According to scalar-relativistic ωB97M-V, a single gas-phase pair of neutral He and W atoms (pair energy minus the sum of the isolated-atom energies, lowest state found) (remark: not checked against measurements; lacks spin-orbit coupling, which matters here) has an interaction potential at an internuclear distance of 2 Å of 0.603 eV, an interaction potential at an internuclear distance of 2.2 Å of 0.388 eV, an interaction potential at an internuclear distance of 2.4 Å of 0.261 eV, an interaction potential at an internuclear distance of 2.6 Å of 0.177 eV, an interaction potential at an internuclear distance of 2.8 Å of 0.119 eV and an interaction potential at an internuclear distance of 3 Å of 0.078 eV.
At the scalar-relativistic r2SCAN level, a single gas-phase pair of neutral Sc and Kr atoms (pair energy minus the sum of the isolated-atom energies, lowest state found) (remark: not checked against measurements) shows an interaction potential at an internuclear distance of 2 Å of 3.528 eV, an interaction potential at an internuclear distance of 2.2 Å of 1.731 eV, an interaction potential at an internuclear distance of 2.4 Å of 0.905 eV, an interaction potential at an internuclear distance of 2.6 Å of 0.496 eV, an interaction potential at an internuclear distance of 2.8 Å of 0.292 eV and an interaction potential at an internuclear distance of 3 Å of 0.182 eV.
According to scalar-relativistic Hartree-Fock, a single gas-phase pair of neutral Se and Y atoms (pair energy minus the sum of the isolated-atom energies, lowest state found) (remark: not checked against measurements) has an interaction potential at an internuclear distance of 0.3 Å of 8449.3 eV, an interaction potential at an internuclear distance of 0.35 Å of 5719.1 eV, an interaction potential at an internuclear distance of 0.4 Å of 3954.5 eV, an interaction potential at an internuclear distance of 0.45 Å of 2842.3 eV, an interaction potential at an internuclear distance of 0.5 Å of 2118.5 eV and an interaction potential at an internuclear distance of 0.6 Å of 1139.6 eV.
At the scalar-relativistic MP2 level, a single gas-phase pair of neutral Cs and Bi atoms (pair energy minus the sum of the isolated-atom energies, lowest state found) (remark: not checked against measurements) shows an interaction potential at an internuclear distance of 0.45 Å of 6736.0 eV, an interaction potential at an internuclear distance of 0.5 Å of 4914.2 eV, an interaction potential at an internuclear distance of 0.6 Å of 2746.6 eV, an interaction potential at an internuclear distance of 0.7 Å of 1611.6 eV, an interaction potential at an internuclear distance of 0.8 Å of 1000.9 eV and an interaction potential at an internuclear distance of 0.9 Å of 636.1 eV.
According to scalar-relativistic CCSD(T), a single gas-phase pair of neutral Cl and Cs atoms (pair energy minus the sum of the isolated-atom energies, lowest state found) (remark: not checked against measurements) has an interaction potential at an internuclear distance of 1.5 Å of 27.77 eV, an interaction potential at an internuclear distance of 1.6 Å of 19.08 eV, an interaction potential at an internuclear distance of 1.8 Å of 8.170 eV, an interaction potential at an internuclear distance of 2 Å of 2.051 eV, an interaction potential at an internuclear distance of 2.2 Å of -1.329 eV and an interaction potential at an internuclear distance of 2.4 Å of -3.105 eV.
At the scalar-relativistic ωB97M-V level, an isolated pair of neutral N and P atoms (lowest electronic state found, relative to the separate atoms) (remark: not checked against measurements) shows an interaction potential at an internuclear distance of 0.1 Å of 7978.4 eV, an interaction potential at an internuclear distance of 0.125 Å of 5607.9 eV, an interaction potential at an internuclear distance of 0.15 Å of 4151.7 eV, an interaction potential at an internuclear distance of 0.2 Å of 2515.5 eV, an interaction potential at an internuclear distance of 0.25 Å of 1631.4 eV and an interaction potential at an internuclear distance of 0.3 Å of 1093.2 eV.
According to scalar-relativistic ωB97M-V, a single gas-phase pair of neutral Hf and Pb atoms (pair energy minus the sum of the isolated-atom energies, lowest state found) (remark: not checked against measurements) has an interaction potential at an internuclear distance of 0.45 Å of 7792.6 eV, an interaction potential at an internuclear distance of 0.5 Å of 5449.4 eV, an interaction potential at an internuclear distance of 0.6 Å of 2792.2 eV, an interaction potential at an internuclear distance of 0.7 Å of 1547.9 eV, an interaction potential at an internuclear distance of 0.8 Å of 898.2 eV and an interaction potential at an internuclear distance of 0.9 Å of 540.8 eV.
At the scalar-relativistic ωB97M-V level, a single gas-phase pair of neutral Kr and Tc atoms (pair energy minus the sum of the isolated-atom energies, lowest state found) (remark: not checked against measurements) shows an interaction potential at an internuclear distance of 0.3 Å of 9580.2 eV, an interaction potential at an internuclear distance of 0.35 Å of 6405.6 eV, an interaction potential at an internuclear distance of 0.4 Å of 4508.0 eV, an interaction potential at an internuclear distance of 0.45 Å of 3257.4 eV, an interaction potential at an internuclear distance of 0.5 Å of 2322.3 eV and an interaction potential at an internuclear distance of 0.6 Å of 1263.8 eV.
At the scalar-relativistic PBE0 level, a single gas-phase pair of neutral Sn and Bi atoms (pair energy minus the sum of the isolated-atom energies, lowest state found) (remark: not checked against measurements; lacks spin-orbit coupling, which matters here) shows an interaction potential at an internuclear distance of 2 Å of 3.063 eV, an interaction potential at an internuclear distance of 2.2 Å of -0.309 eV and an interaction potential at an internuclear distance of 2.4 Å of -1.590 eV.
At the scalar-relativistic ωB97M-V level, a single gas-phase pair of neutral Zr and Pt atoms (pair energy minus the sum of the isolated-atom energies, lowest state found) (remark: not checked against measurements; lacks spin-orbit coupling, which matters here) shows an interaction potential at an internuclear distance of 1.8 Å of -0.057 eV and an interaction potential at an internuclear distance of 2 Å of -3.392 eV.
At the scalar-relativistic LDA level, a single gas-phase pair of neutral K and Tl atoms (pair energy minus the sum of the isolated-atom energies, lowest state found) (remark: not checked against measurements) shows an interaction potential at an internuclear distance of 0.3 Å of 8827.7 eV, an interaction potential at an internuclear distance of 0.35 Å of 5945.2 eV, an interaction potential at an internuclear distance of 0.4 Å of 4114.3 eV, an interaction potential at an internuclear distance of 0.45 Å of 2919.4 eV, an interaction potential at an internuclear distance of 0.5 Å of 2128.8 eV and an interaction potential at an internuclear distance of 0.6 Å of 1210.4 eV.
At the scalar-relativistic ωB97M-V level, a single gas-phase pair of neutral S and Zr atoms (pair energy minus the sum of the isolated-atom energies, lowest state found) (remark: not checked against measurements) shows an interaction potential at an internuclear distance of 0.2 Å of 11605.4 eV, an interaction potential at an internuclear distance of 0.25 Å of 7102.9 eV, an interaction potential at an internuclear distance of 0.3 Å of 4643.1 eV, an interaction potential at an internuclear distance of 0.35 Å of 3218.5 eV, an interaction potential at an internuclear distance of 0.4 Å of 2322.3 eV and an interaction potential at an internuclear distance of 0.45 Å of 1668.6 eV.
At the scalar-relativistic CCSD(T) level, a single gas-phase pair of neutral K and Pb atoms (pair energy minus the sum of the isolated-atom energies, lowest state found) (remark: not checked against measurements; less sure, as one determinant describes the pair poorly) shows an interaction potential at an internuclear distance of 0.5 Å of 2178.1 eV.
At the scalar-relativistic LDA level, an isolated pair of neutral He and V atoms (lowest electronic state found, relative to the separate atoms) (remark: not checked against measurements) shows an interaction potential at an internuclear distance of 0.05 Å of 9299.7 eV, an interaction potential at an internuclear distance of 0.07 Å of 5906.4 eV, an interaction potential at an internuclear distance of 0.1 Å of 3506.6 eV, an interaction potential at an internuclear distance of 0.125 Å of 2478.5 eV, an interaction potential at an internuclear distance of 0.15 Å of 1845.2 eV and an interaction potential at an internuclear distance of 0.2 Å of 1122.5 eV.
At the scalar-relativistic ωB97M-V level, a single gas-phase pair of neutral Cl and Au atoms (pair energy minus the sum of the isolated-atom energies, lowest state found) (remark: not checked against measurements) shows an interaction potential at an internuclear distance of 0.7 Å of 623.6 eV, an interaction potential at an internuclear distance of 0.8 Å of 373.1 eV, an interaction potential at an internuclear distance of 0.9 Å of 225.4 eV, an interaction potential at an internuclear distance of 1 Å of 138.9 eV, an interaction potential at an internuclear distance of 1.1 Å of 87.00 eV and an interaction potential at an internuclear distance of 1.2 Å of 54.81 eV.
According to scalar-relativistic CCSD(T), a single gas-phase pair of neutral Ca and As atoms (pair energy minus the sum of the isolated-atom energies, lowest state found) (remark: not checked against measurements) has an interaction potential at an internuclear distance of 0.2 Å of 12015.5 eV, an interaction potential at an internuclear distance of 0.25 Å of 7323.2 eV, an interaction potential at an internuclear distance of 0.3 Å of 4751.4 eV, an interaction potential at an internuclear distance of 0.35 Å of 3263.2 eV, an interaction potential at an internuclear distance of 0.4 Å of 2346.2 eV and an interaction potential at an internuclear distance of 0.45 Å of 1695.6 eV.
According to scalar-relativistic LDA, a single gas-phase pair of neutral F and Na atoms (pair energy minus the sum of the isolated-atom energies, lowest state found) (remark: not checked against measurements) has an interaction potential at an internuclear distance of 0.1 Å of 7560.0 eV, an interaction potential at an internuclear distance of 0.125 Å of 5300.8 eV, an interaction potential at an internuclear distance of 0.15 Å of 3908.8 eV, an interaction potential at an internuclear distance of 0.2 Å of 2359.9 eV, an interaction potential at an internuclear distance of 0.25 Å of 1542.4 eV and an interaction potential at an internuclear distance of 0.3 Å of 1040.9 eV.
According to scalar-relativistic ωB97M-V, an isolated pair of neutral H and Zr atoms (lowest electronic state found, relative to the separate atoms) (remark: not checked against measurements) has an interaction potential at an internuclear distance of 0.25 Å of 529.6 eV, an interaction potential at an internuclear distance of 0.3 Å of 366.3 eV, an interaction potential at an internuclear distance of 0.35 Å of 265.4 eV, an interaction potential at an internuclear distance of 0.4 Å of 196.8 eV, an interaction potential at an internuclear distance of 0.45 Å of 147.5 eV and an interaction potential at an internuclear distance of 0.5 Å of 111.4 eV.
According to scalar-relativistic PBE0, a single gas-phase pair of neutral Ne and Au atoms (pair energy minus the sum of the isolated-atom energies, lowest state found) (remark: not checked against measurements) has an interaction potential at an internuclear distance of 1.2 Å of 37.72 eV, an interaction potential at an internuclear distance of 1.3 Å of 23.92 eV, an interaction potential at an internuclear distance of 1.4 Å of 15.25 eV, an interaction potential at an internuclear distance of 1.5 Å of 9.824 eV, an interaction potential at an internuclear distance of 1.6 Å of 6.423 eV and an interaction potential at an internuclear distance of 1.8 Å of 2.897 eV.
At the scalar-relativistic PBE0 level, a single gas-phase pair of neutral H and Ba atoms (pair energy minus the sum of the isolated-atom energies, lowest state found) (remark: not checked against measurements) shows an interaction potential at an internuclear distance of 1.2 Å of 6.280 eV, an interaction potential at an internuclear distance of 1.3 Å of 3.708 eV, an interaction potential at an internuclear distance of 1.4 Å of 1.884 eV, an interaction potential at an internuclear distance of 1.5 Å of 0.570 eV, an interaction potential at an internuclear distance of 1.6 Å of -0.379 eV and an interaction potential at an internuclear distance of 1.8 Å of -1.538 eV.
At the scalar-relativistic Hartree-Fock level, an isolated pair of neutral C and Pd atoms (lowest electronic state found, relative to the separate atoms) (remark: not checked against measurements) shows an interaction potential at an internuclear distance of 0.15 Å of 9089.5 eV, an interaction potential at an internuclear distance of 0.2 Å of 5367.1 eV, an interaction potential at an internuclear distance of 0.25 Å of 3382.8 eV, an interaction potential at an internuclear distance of 0.3 Å of 2213.7 eV, an interaction potential at an internuclear distance of 0.35 Å of 1503.8 eV and an interaction potential at an internuclear distance of 0.4 Å of 1059.9 eV.
According to scalar-relativistic LDA, a single gas-phase pair of neutral Ag and Sb atoms (pair energy minus the sum of the isolated-atom energies, lowest state found) (remark: not checked against measurements) has an interaction potential at an internuclear distance of 2.4 Å of -2.325 eV.
According to scalar-relativistic MP2, a single gas-phase pair of neutral Be and Al atoms (pair energy minus the sum of the isolated-atom energies, lowest state found) (remark: not checked against measurements) has an interaction potential at an internuclear distance of 0.05 Å of 10732.7 eV, an interaction potential at an internuclear distance of 0.07 Å of 6875.4 eV, an interaction potential at an internuclear distance of 0.1 Å of 4114.2 eV, an interaction potential at an internuclear distance of 0.125 Å of 2896.3 eV, an interaction potential at an internuclear distance of 0.15 Å of 2134.2 eV and an interaction potential at an internuclear distance of 0.2 Å of 1283.3 eV.
At the scalar-relativistic r2SCAN level, a single gas-phase pair of neutral Be and Te atoms (pair energy minus the sum of the isolated-atom energies, lowest state found) (remark: not checked against measurements) shows an interaction potential at an internuclear distance of 0.4 Å of 850.7 eV, an interaction potential at an internuclear distance of 0.45 Å of 633.6 eV, an interaction potential at an internuclear distance of 0.5 Å of 480.8 eV, an interaction potential at an internuclear distance of 0.6 Å of 282.4 eV, an interaction potential at an internuclear distance of 0.7 Å of 169.4 eV and an interaction potential at an internuclear distance of 0.8 Å of 104.9 eV.